Computed values

With DFT (PBEsol), we obtain for an isolated Co adatom on Ru(0001) with 25% Al in the top layer (remark: the same calculation in r2SCAN+rVV10 missed its lab check on metal adatoms; the added element's arrangement is assumed) an energy of adsorption from the free atom (negative for stable adsorption) of -4.753 eV. With DFT (PBEsol), we obtain for an isolated Mo adatom on Cu(111) with 25% Ge in the top layer (remark: the same calculation in r2SCAN+rVV10 missed its lab check on metal adatoms; the added element's arrangement is assumed) an energy of adsorption from the free atom (negative for stable adsorption) of -2.716 eV. Calculations on an isolated Mo adatom on the single-layer W0.75Mo0.25/W(110) surface alloy with DFT (PBEsol) (remark: the same calculation in r2SCAN+rVV10 missed its lab check on metal adatoms; the added element's arrangement is assumed) yield an energy of adsorption from the free atom (negative for stable adsorption) of -6.196 eV.